A surface O atom (bonded to Ru, and to Si of the adsorbate; 0.8 Å above the adsorbate-free surface's top heavy atom) beside reacted SiH2I2 (split into HISi (on O and Ru), H (on Ru) and I (on Ru)) on Ru(0001), with a quarter layer of O in hcp hollows (2×2) (coverage 0.99 per nm²) was studied in r2SCAN on r2SCAN+rVV10 geometries (remark: other products may be lower), where its ground-state partial charge on O from Bader analysis equals -1.33 e and its final-state Bader charge of O, including the core-hole charge equals -0.86 e.